Simulation summary

Calculations on Fe on the Si site (FeSi) in β-Si₃N₄ (charge -1, spin 5/2, about Cs symmetry, nucleus: N with 2 Si at 1.68 Å and 1 Fe at 1.89 Å, 1.89 Å from the atom with the most spin, mean of 2 alike) with DFT-HSE06 yield an integrated p spin density inside the atomic PAW sphere of 0.091 electrons. With ωB97M-V/SMD//B3LYP-D4, we obtain for the aqueous SiH₂(SiH₃)-H + HF₂⁻ reaction (Si-H cleavage, Si cluster model) (1 M etchant, 3 more waters treated explicitly, associative channel) (remark: this method missed its lab check) a ΔG‡ component at 25 °C from the electronic energy in vacuum of -23.8 kJ/mol, a continuum solvation term of the activation Gibbs energy ΔG‡ at 25 °C of 48.7 kJ/mol, a ΔZPE‡ at 25 °C of 1.3 kJ/mol, a thermal enthalpy term in the activation free energy at 25 °C of 1.6 kJ/mol and a ΔG‡ − ΔH‡ at 25 °C (entropic term, −TΔS‡) of 44.6 kJ/mol. Calculations on a Si atom (in Cl5Si2; bonded to 2 Cl and Si, and to 3 O of the surface) of the adsorbed product of the step O-H* + Si2Cl6 → O-Si(SiCl3)Cl2* + HCl (SiCl3 = trichlorosilyl) on hydroxylated α-Al2O3(0001), with 15.3 bridging OH per nm² (coverage 0.73 per nm²) with PBEsol ΔSCF on r2SCAN+rVV10 geometries (remark: its lab check passed, but had no case like this; the product may have lower forms) yield a binding energy Eb of the silicon 2p3/2 level with respect to the vacuum level of the surface without adsorbates (calibrated to one measured line) of 106.16 eV. With DFT-HSE06, we obtain for Re on the Ga site (ReGa) in alpha-GaN (total magnetic moment 1 μB for q = +1 and 0 μB for q = 0) (remark: such energies were too low in their lab check) a Franck-Condon photoionization energy for electron release from charge 0 of 0.86 eV and a vertical transition energy for radiative hole capture, initial charge state 0 of 2.35 eV. With rev-vdW-DF2//r2SCAN+rVV10, we obtain for HfI4 adsorbed on a full inhibitor layer of butylphosphonic acid (bound by BuPO3H2 → PC4H10O3* + ½ H2; 5.7 per nm²), less one molecule per cell, on Ru (0001), bare (simulation cell cross-section 1.57 nm²) (remark: not checked against measurements; the reference layer relaxed to a lower form) an energy change on adsorption of the intact molecule (negative if bound) of -0.46 eV. Calculations on the gas-phase reaction SiF(CH3)3 → SiF(CH2)(CH3) + CH4 with ωB97M(2)//PBE0-D3(BJ) (remark: not checked against measurements) yield a ΔH_rxn at 298 K of 238.2 kJ/mol. Calculations on a slab model of the orthorhombic Pbcn ZrO₂ (110) surface (free-standing, 4 cation layers) (indices based on a 5.0 × 5.6 × 5.2 Å unit cell, bare surfaces) with r2SCAN on r2SCAN+rVV10 geometries (remark: not checked against measurements) yield an E(parent bulk) − E(monoclinic P21/c bulk) of 125.9 meV per cation. With HSE06 on r2SCAN geometries, we obtain for a Ga atom (neighbours O at 1.84, 1.84, 1.87 and 1.89 Å; nearest metal Ga at 3.11 Å; 2.43 Å from the defect) at interstitial H (charge 0; as unbonded H; nearest metals Ga at 2.4 Å, Ga at 2.4 Å, Ga at 2.5 Å, Ga at 2.7 Å and Ga at 3.0 Å) in amorphous Ga₂O₃ (a-Ga₂O₃) (remark: a learned potential made the glass; this form is never the stable one in HSE06) a s-channel spin population in the atom's projector augmented-wave sphere of -0.003 electrons, a p component of the local spin magnetization in the PAW sphere of -0.003 electrons and a d-projected spin population within the atomic PAW sphere of 0.003 electrons. With ωB97M-V//ωB97X-D3(BJ), we obtain for the gas-phase reaction Ru(C2H5)Cp(CO) + HOSiH2OSiH2OH → RuH(OSiH2OSiH2OH)(C2H5)Cp(CO) (second reactant: a molecular model of a pair of neighbouring silanols; surface modeled: silica) (remark: not checked against measurements; a proton relay through the neighboring OH wasn't searched, and can be far lower) an enthalpic barrier at 298 K from infinitely separated reactants along the singlet reaction path of 72.1 kJ/mol. Calculations on the reaction HfCl4 → HfCl4* (between the inhibitors) at a full inhibitor layer of diethyl disulfide (bound by Et2S2 → 2 C2H5S*; 2.7 per nm²), less one molecule per cell, on W (110), bare (simulation cell cross-section 1.48 nm²) with rev-vdW-DF2//r2SCAN+rVV10 (remark: not checked against measurements; the inhibitors move aside, over an unknown barrier) yield a ΔE, separated reactants → adsorbed products of -2.11 eV. With r2SCAN+rVV10, we obtain for BuSH adsorbed on bare Rh(111) (coverage 1.01 per nm², reacted: split into C4H9S (on Rh) and H (on Rh), 1 S-H bond opened) (remark: this method missed its lab check; other products may be lower) a reaction energy for chemisorption from the gas, with reaction at the surface (negative = exothermic) of -3.15 eV. With HSE06 + Boltzmann transport with a constant mean free path, we obtain for tetragonal ScAg₂ (space group I4/mmm) (r²SCAN geometry) (remark: not checked against measurements) a transverse ordinary magnetoresistance Δρ/ρ0 (three-axis mean, B × mean free path = 100 T·nm) of 0.41 %, a transverse ordinary magnetoresistance Δρ/ρ0 (three-axis mean, B × mean free path = 1000 T·nm) of 17 %, a longitudinal orbital MR (three-axis average, field × mean free path = 100 T nm) of 0.24 % and a longitudinal orbital MR (three-axis average, field × mean free path = 1000 T nm) of 10 %. With r2SCAN+rVV10, we obtain for monoclinic ZrO₂ of space group P21/c doped with Al (3.12% of cation sites) and Gd (3.12% of cation sites), compensated by vacancies on 1.56% of O sites (σ = 0, single SQS configuration, Zr₃₀AlGdO₆₃) a monoclinic angle β of 99.3 degrees and a V per cation of 34.99 Å^3. With RPBE + harmonic transition-state theory on rescaled r2SCAN geometries and vibrations, we obtain for N interstitial migration in hexagonal Pd₂Si (space group P6̄2m) (fastest direction: [001]) (remark: not checked against measurements; one saddle of the network is mostly a move of host atoms, with an assumed prefactor) a base-10 logarithm of the diffusivity D (m²/s) at 100 °C of -21.0, a base-10 logarithm of the diffusivity D (m²/s) at 400 °C of -14.7, a base-10 logarithm of the diffusivity D (m²/s) at 800 °C of -11.8, a diffusion activation energy Q (from the slope of the Arrhenius plot at 400 °C) of 1.05 eV and a common logarithm of the diffusion frequency factor D₀ in m²/s at 400 °C of -6.8. Calculations on N on Si's site in diamond cubic Si (space group Fd-3m) (net spin 1 μB at charge 0 and 0 μB at charge -1) with DD-r2SCAN (remark: such values missed their lab check) yield an energy released on relaxing charge state 0 from the equilibrium geometry of charge state -1 to its own of 0.24 eV, a Huang–Rhys factor in charge state 0, starting from the geometry of charge state -1 of 10, an effective phonon energy ħΩ in charge state 0, along the 0/-1 configuration coordinate of 24 meV, an energy released on relaxing charge state -1 from the equilibrium geometry of charge state 0 to its own of 0.16 eV, a Huang–Rhys factor in charge state -1, starting from the geometry of charge state 0 of 7.4 and an effective phonon energy ħΩ in charge state -1, along the 0/-1 configuration coordinate of 21 meV. With optB88-vdW//r2SCAN+rVV10, we obtain for an inhibitor layer of pivalic acid (bound by tBuCOOH + OH* → C5H9O2* + H2O) on amorphous HfO₂ surface with an OH density of 6.7 nm⁻² (simulation cell cross-section 1.19 nm²) (remark: r2SCAN+rVV10 missed its lab check on layers' densities and losses; one patch of a glass that a learned potential made) a saturation coverage, until sites run out or further molecules gain over 1.0 eV less than the first of 3.3 molecules per nm².